Calculations on Ni(111) on top of lithiophosphate-structured Li₃PO₄(110) with r²SCAN+rVV10 yield an equilibrium interfacial distance d0 of 2.36 Å.